When MgMoPt6 [P4/mmm] is calculated with HSE12s, the DOS within ~0.4 eV of E_F is 0.492 states/eV per atom. When HfNb2Mo [P4/mmm] is calculated with r²SCAN+rVV10, the DOS within ~0.4 eV of E_F is 1.111 states/eV per atom. We ran DFT (r2SCAN) on NbCrN [P4/nmm] and found that its DOS within ~0.4 eV of E_F is 0.367 states/eV per atom. When a neutral vacant Au site (Va_Au) in TiAuAl2 [P4/mmm] (32-atom simulation cell) is calculated with DFT (r2SCAN), the DOS within ~0.4 eV of E_F is 0.513 states/eV per atom. When C40 VSi2 [P6222] is calculated with LDA (VWN), the DOS within ~0.4 eV of E_F is 0.471 states/eV per atom. We ran DFT (PBEsol) on Al3PAs2 [C2/m] and found that its DOS within ~0.4 eV of E_F is 0.347 states/eV per atom, its arithmetic mean of the Voigt and Reuss shear moduli is 41.73 GPa, its polycrystalline Young's modulus (Hill) is 109.2 GPa, its Voigt-Reuss-Hill Poisson ratio ν_VRH is 0.308, its polycrystalline P-wave velocity is 6.002 km s⁻¹ and its isotropic aggregate V_S is 3.160 km s⁻¹. We ran DFT (r2SCAN) on Mg2AlNb6C3 [Cm] and found that its DOS within ~0.4 eV of E_F is 0.423 states/eV per atom, its arithmetic mean of the Voigt and Reuss shear moduli is 94.29 GPa, its polycrystalline Young's modulus (Hill) is 233.5 GPa, its excess enthalpy over a mechanical mixture of R3m MgNb2C and R3m AlNb2C is 1.120 meV per atom, its Voigt-Reuss-Hill Poisson ratio ν_VRH is 0.238 and its polycrystalline P-wave velocity is 6.764 km s⁻¹. We ran DFT (PBEsol) on Co7Ge [Pmm2] and found that its DOS within ~0.4 eV of E_F is 1.125 states/eV per atom, its DOS spin polarization near E_F is -51.69 % and its highest spin magnetic moment among all atomic sites is 1.632 Bohr magnetons. We ran DFT (PBEsol) on MgAg8Sn2 [C2/m] and found that its DOS within ~0.4 eV of E_F is 0.271 states/eV per atom, its arithmetic mean of the Voigt and Reuss shear moduli is 22.57 GPa, its polycrystalline Young's modulus (Hill) is 62.75 GPa, its Voigt-Reuss-Hill Poisson ratio ν_VRH is 0.390, its polycrystalline P-wave velocity is 3.643 km s⁻¹ and its isotropic aggregate V_S is 1.547 km s⁻¹. We ran r²SCAN+SOC on a neutral Ti antisite on the Hf site (Ti_Hf) (site 2 of 3) in Hf5TiC2N4 [P-3m1] (36-atom simulation cell) and found that its DOS within ~0.4 eV of E_F is 0.271 states/eV per atom. When YRuAl11 [P-1] is calculated with DFT (r2SCAN), the DOS within ~0.4 eV of E_F is 0.386 states/eV per atom. We ran r²SCAN+SOC on Ag at the Ni position (Ag_Ni) in Ru3NiAl4 [Pmmm] (substitution level 1/4) and found that its DOS within ~0.4 eV of E_F is 0.444 states/eV per atom. We ran r²SCAN+SOC on Ti at the Hf position (Ti_Hf) in Hf4Co7Ge6 [Im-3m] (substitution level 1/8) and found that its DOS within ~0.4 eV of E_F is 0.519 states/eV per atom. We ran hybrid DFT (HSE06) on Hf at the Y position (Hf_Y) (site 3 of 4) in Y4CuSn8 [Pmm2] (substitution level 1/8) and found that its DOS within ~0.4 eV of E_F is 0.286 states/eV per atom. When a neutral vacant Al site (Va_Al) in BaAg2AlSe4 [I222] (32-atom simulation cell) is calculated with DFT (PBEsol), the DOS within ~0.4 eV of E_F is 0.312 states/eV per atom. When SrCa2Pd2 [P4/mbm] is calculated with SCAN+rVV10, the DOS within ~0.4 eV of E_F is 0.396 states/eV per atom. We ran DFT (r2SCAN) on Fe substituting for Pd in CoPdZn6 [P4/mmm] (1 in 4) and found that its DOS within ~0.4 eV of E_F is 0.380 states/eV per atom, its DOS spin polarization near E_F is -28.64 %, its total spin moment per cell is 7.949 Bohr magnetons and its highest spin magnetic moment among all atomic sites is 2.662 Bohr magnetons. When Sn substituting for Zr (next to 2 C and 4 N) in Hf3Zr3CN3 [P1] (1 in 9) is calculated with hybrid DFT (HSE06), the DOS within ~0.4 eV of E_F is 0.351 states/eV per atom. We ran hybrid DFT (HSE06) on Pt at the Al position (Pt_Al) in CsCl-type PdAl (substitution level 1/16) and found that its DOS within ~0.4 eV of E_F is 0.221 states/eV per atom. We ran DFT (PBEsol) on Ga at the vanadium position (Ga_V) in ZnV2O4 [I41/amd] (substitution level 1/8) and found that its DOS within ~0.4 eV of E_F is 0.543 states/eV per atom, its DOS spin polarization near E_F is -1.16 %, its total spin moment per cell is 1.435 Bohr magnetons and its highest spin magnetic moment among all atomic sites is 1.470 Bohr magnetons. We ran AM05 on a neutral vacant N site (Va_N) (site 2 of 3) in AlB3N3As [Pm] (32-atom simulation cell) and found that its DOS within ~0.4 eV of E_F is 0.093 states/eV per atom. We ran HISS on Hf3AlN [Cmcm] and found that its DOS within ~0.4 eV of E_F is 0.359 states/eV per atom. When Zn at the In position (Zn_In) in Hf3Rh2In3 [P31m] (substitution level 1/18) is calculated with DFT (r2SCAN), the DOS within ~0.4 eV of E_F is 0.427 states/eV per atom. We ran DFT (r2SCAN) on Yb3InC [Pm-3m] (remark: doubtful) and found that its DOS within ~0.4 eV of E_F is 5.313 states/eV per atom.